According to HSE06, an N vacancy near the interface, SiO2 on Si3N4 (3-coordinated site (all Si) in amorphous Si3N4, 2.4 Å away from interface 2) (remark: one site in one model; shallow levels aren't counted) has an equilibrium trap charge state with E_F at E_v of a-Si3N4 of 1 e and a stable charge q with the Fermi energy at the amorphous Si3N4 conduction-band edge of -1 e.